DFT results

According to r2SCAN+rVV10 on rescaled PBEsol geometries, a large island, one atomic layer thick, on the (211) facet of cubic Mo in Im-3m, cubic (unreconstructed, Wulff shape at 0 K from the step along [-111], the step along [01-1] (that of faces tilted towards (111)) and the step along [0-11] (that of faces tilted towards (100))) (remark: this method missed its lab check; not converged with the slab's thickness or the k-mesh) has a maximum-to-minimum width ratio of the island of 1.59, a proportion of the island's total edge length in steps running along [-111] of 55 %, a [01-1] step share of the island perimeter (step type of faces miscut towards (111)) of 22 % and a [0-11] step share of the island perimeter (step type of faces miscut towards (100)) of 22 %.